{"formula": "aluminum nitride (AlN)", "case": "Al-site C, Cs geometry, charge q = 0", "xc": "HSE06 at r²SCAN's lattice", "average distance between the defect C atom and 3 neighboring N atoms [Å]": 1.484}